{"formula": "K2MgH4 (1 0 0)", "sg": "I4/mmm, no. 139", "case": "10.0 Å thin film", "xc": "HSE06 hybrid DFT", "ionization energy [eV]": 4.24}
{"formula": "In2Al3P2As3 (1 0 0)", "sg": "C2, no. 5", "case": "9.1 Å thin film", "xc": "r2SCAN meta-GGA", "ionization energy [eV]": 4.83}
{"formula": "MgS2 (0 0 1)", "sg": "Pa-3, no. 205", "case": "12.1 Å thin film", "xc": "r2SCAN meta-GGA", "ionization energy [eV]": 5.82}
{"formula": "Ba2AgSbO6 (1 0 0)", "sg": "I4/m, no. 87", "case": "11.2 Å thin film", "xc": "HSE06 hybrid DFT", "ionization energy [eV]": 6.55}
{"formula": "Cd2CuP2O8 (0 0 1)", "sg": "P-1, no. 2", "case": "13.0 Å thin film", "xc": "HISS", "ionization energy [eV]": 8.52}
{"formula": "ZnSe (1 1 0)", "sg": "P42/mnm, no. 136", "case": "12.1 Å thin film", "xc": "HSE06 hybrid DFT", "remark": "doubtful: the cell's symmetry or starting geometry may have kept it from a lower structure", "ionization energy [eV]": 5.10, "lab value": "ZnSe (F-43m): ionisation energy = 6.82 eV ((110) face, photothreshold)"}
{"formula": "orthorhombic CuGeO3", "sg": "Pmma", "case": "sheet, 1 layer", "xc": "rMS-RPBEl", "remark": "not the ground state", "ionization energy [eV]": 6.31}
{"formula": "Ca2N2S", "sg": "C2/c", "case": "(010) surface, 3.9 Å film", "xc": "r2SCAN meta-GGA", "ionization energy [eV]": 3.03}